{"compound": "ScInGa2N4", "space_group": "P2/m", "method": "PBEsol", "mean interatomic distance between gallium and its 6 nearest neighbouring atoms [Å]": 2.149}
{"compound": "GaAlNbScSb2", "space_group": "Cm", "method": "PBEsol", "mean interatomic distance between gallium and its 6 nearest neighbouring atoms [Å]": 2.811, "mean interatomic distance between aluminum and its 6 nearest neighbouring atoms [Å]": 2.813}
{"compound": "Ga2Sc4YN7", "space_group": "Cm", "method": "PBEsol", "mean interatomic distance between gallium and its 6 nearest neighbouring atoms [Å]": 2.231}
{"compound": "Sc6YGaN8", "space_group": "P-1", "method": "r2SCAN", "mean interatomic distance between gallium and its 6 nearest neighbouring atoms [Å]": 2.262}
{"compound": "ordered Sc0.5Ga0.5N", "space_group": "C2/m", "method": "PBE", "mean interatomic distance between gallium and its 6 nearest neighbouring atoms [Å]": 2.188}
{"compound": "monoclinic GaAlO3", "space_group": "C2/m", "method": "PBEsol", "mean interatomic distance between gallium and its 6 nearest neighbouring atoms [Å]": 2.001}
{"compound": "ordered Al0.5Ga0.5H3", "space_group": "Imma", "method": "PBE", "remark": "doubtful", "mean interatomic distance between gallium and its 6 nearest neighbouring atoms [Å]": 1.746}
{"compound": "Ga4Al2ZnAgHf4", "space_group": "P-1", "method": "PBEsol", "mean interatomic distance between gallium and its 6 nearest neighbouring atoms [Å]": 2.615}
{"compound": "ordered Sc0.5In0.25Ga0.25N", "space_group": "Pmm2", "method": "PBEsol", "mean interatomic distance between gallium and its 6 nearest neighbouring atoms [Å]": 2.210}
{"compound": "Y2Sc6AlGaN10", "space_group": "P1", "method": "PBEsol", "mean interatomic distance between gallium and its 6 nearest neighbouring atoms [Å]": 2.246}